At the DFT-HSE06 level, an O3≡Si• dangling bond near the SiO2/Si(001) interface (3.1 Å into the amorphous SiO2 from interface 1, total charge 0, reaction: Si• + H2 → Si-H + H) (remark: one path at one site in one model; this method missed its lab check) shows an energy of the reaction-path starting point relative to the neutral dangling bond and H2 at infinite separation of 0.00 eV, an energy of the transition state with respect to the neutral dangling bond plus free H2 of 0.45 eV and a reaction energy referenced to isolated reactants, with the products fully separated of 0.24 eV.

According to optB88-vdW//rev-vdW-DF2, SiH2I2 adsorbed on the Si-terminated NbSi2(10-12) surface (remark: the same calculation in rev-vdW-DF2 missed its lab check on binding energies; an adsorbate has partly split; some starts fell apart, so it may be short-lived) has a Gibbs adsorption energy within the harmonic approximation at 200 °C and 10 Pa of -0.21 eV, a Gibbs adsorption energy within the harmonic approximation at 300 °C and 10 Pa of 0.05 eV and a Gibbs adsorption energy within the harmonic approximation at 400 °C and 10 Pa of 0.30 eV.

According to transition-state theory on rev-vdW-DF2//r2SCAN+rVV10, the reaction [C4H10O3P]* + Mo(cht)(CO)3 → [C4H10O3P]Mo(cht)(CO)2* + CO (Mo(cht)(CO)3 = tricarbonyl(cycloheptatriene)molybdenum) at a full inhibitor layer of butylphosphonic acid (bound by BuPO3H2 + OH* → PC4H10O3* + H2O; 3.4 per nm²) on a-SiO2 slab with 4.1 surface OH per nm² (in-plane cell area 1.45 nm², pressure of the gas 10 Pa) (remark: not checked against measurements; a spectator ligand has slipped on or left its metal; an unconfirmed saddle; one patch of a glass that a learned potential made; the separated products may be too high; the slab has a lower form; with estimated vibrations) has a log10(net TOF / s⁻¹) at 150 °C, without competing reactions of -17.8, a log10(net TOF / s⁻¹) at 250 °C, without competing reactions of -14.5 and a log10(net TOF / s⁻¹) at 350 °C, without competing reactions of -12.3.

At the r2SCAN+rVV10 level, EtOH adsorbed on hydroxylated anatase TiO2(001), with 4.7 terminal OH per nm² (0.78 intact molecules per nm²) (remark: the real surface's reconstruction is left out) shows a net Bader charge of the adsorbate of 0.09 e and a ΔE_vac on adsorption of -0.63 eV.

According to RPBE//rev-vdW-DF2, the reaction NH2* → NH* + H* on Al/Sc-terminated Al3Sc(111) has a reaction barrier measured from the adsorbed reactant of 1.08 eV.

At the harmonic transition-state theory on rev-vdW-DF2 level, the H-transfer step from adsorbed CHNH to the Ru(10-15) surface, CHNH* → CNH* + H* (remark: this method missed its lab check on barriers) shows a log10(k_f/s⁻¹) at 200 °C of 12.7, a log10(k_f/s⁻¹) at 300 °C of 12.8, a log10(k_f/s⁻¹) at 400 °C of 12.9 and a log10 of the reverse reaction rate per site in s⁻¹ at unit coverages and 300 °C of 6.6.

At the r2SCAN ΔSCF level, Sn on Si's site next to Zn on Si's site in diamond cubic Si (Fd-3m) (charge -2, atom: Zn with 3 Si at 2.31 to 2.32 Å and 1 Sn at 2.52 Å, part of the defect) (remark: such values missed their lab check, which had only other elements; one k-point can split like atoms by about 0.3 eV) shows a Zn 2p core-level binding energy shift relative to substitutional Zn on the Si site in charge state -2 of 0.04 eV, an initial-state Zn 2p binding-energy shift with respect to the Zn_Si defect with charge -2 of 0.03 eV and a final-state contribution to the Zn 2p core-level shift relative to Zn on the Si site in charge state -2 of 0.01 eV.

At the harmonic transition-state theory on rev-vdW-DF2 level, the decomposition of adsorbed Ta(NH2)I3 to adsorbed Ta(NH)I3 and adsorbed H on the nitrogen-terminated (10-11) face of ε-TaN (remark: this method missed its lab check on barriers; the barrier may be far too high, as the path may not begin at the reactant's lowest pose; no saddle was found on the path; a reactant or product has no intact minimum; further bonds break past the saddle) shows a log10(k_f/s⁻¹) at 200 °C of 7.0, a log10(k_f/s⁻¹) at 300 °C of 8.2 and a log10(k_f/s⁻¹) at 400 °C of 9.0.

At the ωB97M-V//ωB97X-D3(BJ) level, gaseous OsOCl3 (name: trichlorooxoosmium) shows a change in cation energy upon geometry optimization from the neutral structure of -0.29 eV and an anion relaxation energy (E_relaxed − E_neutral geometry) of -0.33 eV.

At the HSE06-D3(BJ)//r2SCAN+rVV10 level, the reaction O-H* + Hf(MeCp)2Me(OMe) → O-Hf(MeCp)2(OMe)* + CH4 (Hf(MeCp)2Me(OMe) = methoxo(methyl)bis(methylcyclopentadienyl)hafnium) at a full inhibitor layer of (dimethylamino)trimethylsilane (bound by SiMe3(NMe2) + H* → SiC3H9* + C2H7N; 2.5 per nm²) on a-HfO2 slab with 6.7 surface OH per nm² (surface cell area 1.19 nm²) (remark: not checked against measurements; a spectator ligand has slipped on or left its metal; one patch of a glass that a learned potential made) shows an energy of the transition state with respect to the separated reactants of 1.78 eV, an activation energy E_a referenced to the adsorbed state of 2.72 eV and a change in transition-state energy due to the inhibitor (inhibited − uninhibited, most favorable site on each) of 2.45 eV.

According to HISS + one-dimensional multiphonon theory with HSE06 coupling, the As–vacancy complex (As_N–V_Ga) in gallium(III) nitride (GaN) (overall spin moment 1 μB when the defect charge is -2, 0 μB when it is -3) (remark: such values missed their lab check badly, and real capture can be far faster) has a direct multiphonon-emission cross section for conduction-band electron capture at room temperature, q = -2 of 1.1e-18 cm².

According to DFT-r2SCAN, glide by [100] on the (010) slip plane of tungsten disilicide (WSi2) (I4/mmm) (interplanar spacing 1.61 Å at the slip plane) has a Burgers vector magnitude of the slip of 3.211 angstrom.

At the DFT-r2SCAN level, 1/6[11-2](111) slip in zinc sulphide (ZnS) (F-43m) (twinning-type slip in the glide set, adjacent to an intrinsic stacking fault) shows a Burgers vector magnitude of the slip of 2.201 angstrom.

At the DFT-r2SCAN level, an interstitial Al atom in Si-rich hydrogenated amorphous silicon nitride (a-SiN:H) containing 13 at.% H (defect charge +1, ensemble average over cells) (remark: the glass is a bond-switching model) shows a M_tot (migration transition state) of 0 Bohr magnetons, a nearest-neighbor distance of Al at the transition state of migration of 1.94 angstrom and a host strain energy at the saddle point of the hop of 1.21 eV.

According to HISS, interstitial H near the interface of amorphous ZrO2 on amorphous Al2O3 (3.3 Å into the amorphous ZrO2 from interface 1, bonded to 1 O at charge +1, bonded to 2 Zr at charge -1, Fermi level at the VBM of amorphous ZrO2, against H2 molecules) (remark: one site in one model; not checked against measurements) has a defect formation energy in charge state +1 of -3.91 eV, a defect formation energy in charge state 0 of 2.57 eV and a defect formation energy in charge state -1 of 5.06 eV.

According to HSE06-D3(BJ)//r2SCAN+rVV10, the reaction O-[C6H11]* + Ru(EtCp)2 → O-Ru(EtCp)* + [C6H11]EtCp (Ru(EtCp)2 = bis(ethylcyclopentadienyl)ruthenium) at a full inhibitor layer of 3-hexyne (bound by hexyne + H* → C6H11*; 3.0 per nm²), less one molecule per cell, on hydroxylated monoclinic ZrO2(-111) with 4.5 bridging OH nm⁻² (surface cell area 1.33 nm²) (remark: not checked against measurements; from a constrained structure, not a true saddle; the reference layer relaxed to a lower form) has an energy of the transition state with respect to the separated reactants of 2.95 eV and an activation energy E_a referenced to the adsorbed state of 3.75 eV.

According to B2GP-PLYP-D3(BJ)//ωB97X-D3(BJ), the gas-phase dissociative ionization e⁻ + Fe(CO)3(SMe2) → Fe(CO)3 + Me2S⁺ + 2 e⁻ (remark: not checked against measurements; a ground state's spin is unsure; spin-contaminated) has a thermochemical threshold E_th(0 K) of 9.55 eV.

At the DFT-HSE06 level, an O vacancy (charge +1; the missing O was bonded to 1 In and 2 Ga; nearest metals Ga at 1.7 Å, Ga at 1.9 Å, In at 2.6 Å, Ga at 3.1 Å and Zn at 3.4 Å) in amorphous In-Ga-Zn oxide (In:Ga:Zn = 2:1:2) (remark: not checked against measurements; a learned potential made the glass) shows an energy with respect to the mean of the two adjacent charge states (positive means this state is never stable) of 0.78 eV.

At the RPBE//rev-vdW-DF2 level, the Al(C2H5)3I* + TiI3* ⟶ Al(C2H5)2I* + Ti(C2H5)I3* step at the Al-terminated γ-TiAl (110) slab (remark: may include the slab's own magnetism; the program warned about an electronic state; only an estimate, as no saddle converged) shows a reaction barrier referenced to the separately adsorbed reactants of 0.62 eV.

According to RPBE on r2SCAN+rVV10 geometries, single Cu adatom on a free-standing pristine 1H-WS2 monolayer (remark: not checked against measurements) has an E_b for penetration through the sheet, from the landing site of 5.04 eV.

At the r2SCAN + transition-state theory with r2SCAN vibrations level, an Ir adatom on the (331) surface of fcc Ir (unreconstructed surface) (remark: this method missed its lab check; may include the magnetism of the slab's underside; uses lower magnetic states in which it wasn't relaxed) shows a base-10 logarithm of the defect diffusion coefficient (cm²/s) across [-110] at 300 °C of -15.3, a log10 of the in-plane surface mass-transfer diffusivity δD perpendicular to [-110] in cm³/s at 100 °C of -40.9, a log10 of the in-plane surface mass-transfer diffusivity δD perpendicular to [-110] in cm³/s at 300 °C of -29.6 and a log10 of the in-plane surface mass-transfer diffusivity δD perpendicular to [-110] in cm³/s at 400 °C of -26.6.

According to r2SCAN+rVV10//rev-vdW-DF2, the reaction Ti(N(CH3)2)2* → Ti(N(CH3)2)* + N(CH3)2* on Si-terminated C49-TiSi2(021) (axes a < c < b) (remark: this method puts whole depositions too far uphill) has a reaction energy with each species adsorbed separately of -0.30 eV.

At the DFT-r2SCAN level, S segregant at the N-terminated Mo(110)/TiN(111) coincidence interface (A = 0.98 nm² per solute, coincidence lattice of 14:13 surface meshes, azimuthal rotation 0.8°, TiN strained by 0.2% and -2.7%) (remark: this method missed its lab check; an idealized interface, with no sites tried inside the TiN; the fracture surfaces are metastable) shows a ΔW_sep per solute atom (Rice-Wang), solute on the TiN fracture surface, negative for embrittlement of -0.36 eV and a change in interfacial work of separation ΔW_sep per area, solute on the TiN side after fracture of -0.06 J m⁻².

At the DD-RSH-CAM level, Sr on W's site in 2H-WSe2 (P63/mmc) (remark: a further charge may be stable) shows a highest thermodynamically stable charge state of 0.00 e.